Calculated properties

formula; symmetry; case; functional; volume [Å³/atom]
hexagonal BiCd3NAs2; P-6m2; at a pressure of 4.5 GPa; DFT-LDA; 23.7